DFT results

mercury zinc selenide (HgZnSe2) (space group P3m1) | PBEsol (remark: without LO-TO splitting) | highest-frequency Γ mode without LO–TO splitting 208 cm⁻¹
zinc indium germanide (ZnInGe) (space group F-43m) | PBE (remark: without LO-TO splitting) | highest-frequency Γ mode without LO–TO splitting 128 cm⁻¹
GeSi7C8 (space group R3m) | SevenNet-l3i5 (machine-learned potential) (remark: without LO-TO splitting) | highest-frequency Γ mode without LO–TO splitting 881 cm⁻¹
Zr2NiAuIn intermetallic (space group Cmmm) | PET-OMat-S (machine-learned potential) (remark: without LO-TO splitting) | highest-frequency Γ mode without LO–TO splitting 242 cm⁻¹
ScTaO4 (space group P-4m2) | PBEsol (remark: without LO-TO splitting) | highest-frequency Γ mode without LO–TO splitting 682 cm⁻¹
GaI3O9 (space group P63) | PBEsol (remark: without LO-TO splitting) | highest-frequency Γ mode without LO–TO splitting 792 cm⁻¹
trigonal Se (space group P3221), -3.6% biaxial strain in the (0001) plane | MACE-MPA-0+D3(BJ) (machine-learned potential) (remark: doubtful: it relaxed to a cell whose proportions differ from the given one's by over 8%; without LO-TO splitting) | highest-frequency Γ mode without LO–TO splitting 192 cm⁻¹ [experiment: unstrained Se (trigonal, P3121): highest zone-centre phonon 237 cm⁻¹ (A1 Raman)]
ScHg2Se3F (space group P-6m2) | PET-OMat-S (machine-learned potential) (remark: without LO-TO splitting) | highest-frequency Γ mode without LO–TO splitting 272 cm⁻¹
AuAgIn2Sn6 (space group C2) | PET-OMat-S (machine-learned potential) (remark: without LO-TO splitting) | highest-frequency Γ mode without LO–TO splitting 139 cm⁻¹
gallium aluminum nitride (GaAl3N4) (space group P-43m), -2% (001) biaxial strain | PBEsol (remark: without LO-TO splitting) | highest-frequency Γ mode without LO–TO splitting 726 cm⁻¹
RhCo2Ag intermetallic (space group P3m1) | PET-OMat-S (machine-learned potential) (remark: without LO-TO splitting) | highest-frequency Γ mode without LO–TO splitting 284 cm⁻¹
strontium cadmium phosphide (SrCd2P2) (space group P-3m1) | PBE (remark: without LO-TO splitting) | highest-frequency Γ mode without LO–TO splitting 243 cm⁻¹
lanthanum titanium iron oxide (La2TiFeO6) (space group P4/mmm) | CHGNet 0.3.0 (machine-learned potential) (remark: without LO-TO splitting) | highest-frequency Γ mode without LO–TO splitting 615 cm⁻¹
W2MoS5Se (space group Cm) | PET-MAD-S 1.6+D3(BJ) (machine-learned potential) (remark: without LO-TO splitting) | highest-frequency Γ mode without LO–TO splitting 428 cm⁻¹
tungsten molybdenum oxide (WMoO4) (space group Cmmm) | MACE-MPA-0 (machine-learned potential) (remark: doubtful: it relaxed to a cell whose proportions differ from the given one's by over 8%; without LO-TO splitting) | highest-frequency Γ mode without LO–TO splitting 703 cm⁻¹
epsilon-iron | PBEsol (remark: without LO-TO splitting) | highest-frequency Γ mode without LO–TO splitting 342 cm⁻¹